GGA-PBEsol gives Pb5CdS6 (C2/m) an average of the 6 shortest interatomic distances from the S site of 2.915 angstrom.